When Cd3W(H2PO3)8·4H2O (space group P1) is calculated with hybrid DFT (HSE06), the theoretical band gap is 1.21 eV. When monoclinic AlNbO4 (space group C2/m) is calculated with DFT (r2SCAN), the electronic permittivity by r2SCAN is 3.87.